DFT results

| Compound | Case | Theory | Remark | Adsorption energy for molecular (undissociated) adsorption, negative if favorable [eV] |
|---|---|---|---|---|
| clean (110) facet of W | bis(cyclopentadienyl)dimethylhafnium adsorbed on a full inhibitor layer of (dimethylamino)trimethylsilane (bound by SiMe3(NMe2) → SiC5H14N* + ½ H2; 2.0 per nm²), less one molecule per cell,, 1.48 nm² cell | optB88-vdW//r2SCAN+rVV10 | not checked against measurements | -1.55 |
| amorphous Si₃N₄ with surface densities of 4.3 NH₂ and 4.3 NH per nm² | (cyclopentadienyl)tris(dimethylamido)hafnium adsorbed on a full inhibitor layer of pivalic acid (bound by tBuCOOH + NH2* → C5H9O2* + NH3; 3.4 per nm²), less one molecule per cell,, 1.16 nm² cell | rev-vdW-DF2//r2SCAN+rVV10 | not checked against measurements; one patch of a glass that a learned potential made; the slab has a lower form | -0.77 |
| clean (110) facet of Mo | triethylaluminium adsorbed on a full inhibitor layer of butanethiol (bound by BuSH → C4H9S* + ½ H2; 5.9 per nm²), 1.54 nm² cell | rev-vdW-DF2//r2SCAN+rVV10 | not checked against measurements | -0.49 |
| amorphous SiO₂ film surface with an areal OH density of 4.1/nm² | HfCl4 adsorbed on a full inhibitor layer of trimethoxy(propyl)silane (bound by Si(nPr)(OMe)3 + H* → SiC5H13O2* + CH4O; 2.8 per nm²), 1.45 nm² cell | HSE06-D3(BJ)//r2SCAN+rVV10 | not checked against measurements; one patch of a glass that a learned potential made; the slab has a lower form | -0.94 |
| bare C54-phase TiSi₂(001) | tetrakis(ethylmethylamido)hafnium adsorbed, 1.57 nm² cell | optB88-vdW//r2SCAN+rVV10 | not checked against measurements; includes a rearrangement of the surface; the slab has a lower form | -3.18 |
| clean (111) facet of Cu | tetrakis(dimethylamido)hafnium adsorbed on a full inhibitor layer of butylphosphonic acid (bound by BuPO3H2 → PC4H10O3* + ½ H2; 5.4 per nm²), less one molecule per cell,, 1.48 nm² cell | rev-vdW-DF2//r2SCAN+rVV10 | not checked against measurements; the reference layer relaxed to a lower form | -0.46 |
| disordered RuO₂ on Ru(0001) with an OH density of 3.8 nm⁻² (ruthenium native-oxide model) | MoCl5 adsorbed on a full inhibitor layer of (dimethylamino)trimethylsilane (bound by SiMe3(NMe2) + H* → SiC3H9* + C2H7N; 2.5 per nm²), less one molecule per cell,, 1.57 nm² cell | r2SCAN+rVV10 | not checked against measurements; includes a rearrangement of the surface; one patch of a glass that a learned potential made | -1.54 |
| clean (100) surface of TiN | RuO4 adsorbed on a full inhibitor layer of HCOOH (bound by HCOOH → CHO2* + ½ H2; 5.6 per nm²), 1.78 nm² cell | rev-vdW-DF2//r2SCAN+rVV10 | not checked against measurements; its electronic state is in doubt; the adsorbed precursor is ionized, so this holds only at about one per cell | -0.74 |
| bare Ru(0001) | bis(ethylcyclopentadienyl)ruthenium adsorbed on a full inhibitor layer of chlorotrimethylsilane (bound by SiMe3Cl → SiC3H8Cl* + ½ H2; 1.9 per nm²), 1.57 nm² cell | rev-vdW-DF2//r2SCAN+rVV10 | not checked against measurements | -0.89 |
| native oxide of molybdenum, modeled as amorphous MoO₃ with 4.1 OH per nm² | tetrakis(dimethylamido)hafnium adsorbed on a full inhibitor layer of (dimethylamino)trimethylsilane (bound by SiMe3(NMe2) + H* → SiC3H9* + C2H7N; 2.7 per nm²), 1.46 nm² cell | r2SCAN+rVV10 | not checked against measurements; one patch of a glass that a learned potential made | -0.81 |
| Si(100)-(2×1) with two H per dimer, one on each dimer atom | Hf(NO3)4 adsorbed, 1.18 nm² cell | ωB97M-V//r2SCAN+rVV10 | not checked against measurements; a lower, reacted state exists | -0.61 |
| bare Ge(100), with buckled dimers (p(2×2)) | PH3 adsorbed, 1.28 nm² cell | optB88-vdW//r2SCAN+rVV10 | not checked against measurements | -0.85 |
| amorphous HfO₂ film surface with an areal OH density of 6.7/nm² | dichlorobis(cyclopentadienyl)hafnium adsorbed on a full inhibitor layer of acetylacetone (enol) (bound by Hacac + OH* → C5H7O2* + H2O; 3.3 per nm²), 1.19 nm² cell | rev-vdW-DF2//r2SCAN+rVV10 | not checked against measurements; one patch of a glass that a learned potential made | -0.62 |
| amorphous Al₂O₃ film surface with an areal OH density of 7.2/nm² | dimethylbis(methylcyclopentadienyl)hafnium adsorbed, 2.22 nm² cell | optB88-vdW//r2SCAN+rVV10 | not checked against measurements; includes a surface proton's move; one patch of a glass that a learned potential made; the slab has a lower form | -1.20 |
| wz-CoO(0001) with 5.7 bridging OH nm⁻², as a model of the native oxide on cobalt | tetraisopropoxohafnium adsorbed, 1.40 nm² cell | rev-vdW-DF2//r2SCAN+rVV10 | not checked against measurements; includes a rearrangement of the surface; this method nearly closes the oxide's gap | -2.41 |